DFT results

[r2SCAN with spin-orbit coupling] ZrAuIn intermetallic (F-43m, No. 216), temperature: 300, doping: 20: conductivity effective mass at an electron concentration of 10²⁰ cm⁻³ and 300 K = 0.46 mₑ, power factor S²σ at optimal electron doping at 300 K for a relaxation time of 10 fs = 11.1 μW/(cm K²), doping-optimised n-type power factor along the most favourable axis at 300 K for a 10 fs scattering time = 11.1 μW/(cm K²), transport effective mass of holes for p = 10²⁰ cm⁻³ at 300 K = 1.41 mₑ, (S²σ)_max for hole doping (CRTA, τ = 10 fs, T = 300 K) = 10.0 μW/(cm K²), doping-optimized p-type power factor along the most favorable axis at 300 K for a 10 fs scattering time = 10.0 μW/(cm K²)